ordered Ge0.125Si0.875 (R3), Sb_Ge, 1-in-4 replacement
functional: WC
D(E) averaged from about 0.4 eV below to about 0.4 eV above EF: 0.189 states/eV per atom

In2Ga2SbP3 (Cmm2)
functional: PET-OMat-S (machine-learned potential)
isotropic shear modulus μ (Hill approximation): 31.98 GPa
Young's modulus (Voigt–Reuss–Hill average): 80.84 GPa
maximum zone-centre phonon frequency ω_max of the modelled cell: 306.8 cm⁻¹
ΔE_mix vs. P-43m In4SbP3 and P-43m Ga4SbP3: 18.27 meV/atom
VRH Poisson's ratio: 0.264
estimated Vickers hardness (empirical correlation): 4.829 GPa

Ni2AuInBi (P3m1)
functional: SevenNet-0 (machine-learned potential)
volume: 19 Å³ per atom

TiPtSTe3 (Pm), Se substituting for Te (site 2 of 3), 1 in 12
functional: PBE+D3(BJ)
unit-cell parameter a: 5.931 Å
b-axis length: 3.745 Å
c: 6.220 Å
⟨dNN⟩ (dopant site, 3-fold coordination): 2.595 Å
change in cell volume per atom: -1.204 %